ZrSeS on PtTeS by r²SCAN+rVV10 with HSE06 band edges => electron barrier from the lower sheet into the upper 0.372 eV
Bi(0001) on LaPO4(010) (monazite structure) by r²SCAN+rVV10 (remark: this method failed a lab check: a work of adhesion's change between two substrates) => work of separation 0.29 J/m², work of adhesion (at most twice the metal's surface energy) 0.29 J/m², contact angle 94 degrees